Computed values

gas-phase reaction AsH2Cl → AsH2 + Cl by a collision-limit estimate on ωB97M-V//PBE0-D3(BJ) (remark: not checked against measurements) => log10 of an upper bound on the high-pressure rate constant in s⁻¹ at 200 °C -17.6, log10 of an upper bound on the high-pressure rate constant in s⁻¹ at 300 °C -11.7, log10 of an upper bound on the high-pressure rate constant in s⁻¹ at 400 °C -7.6